Computed values

Calculations on a surface C atom (bonded to 3 H and Si; level with the surface's top heavy atom; one of 4 alike) of α-cristobalite SiO2(101) slab with 4.9 Si-bound CH3 per nm² of surface with r2SCAN+rVV10 yield a bond length C-H of 1.09 Å and a bond length C-Si of 1.84 Å.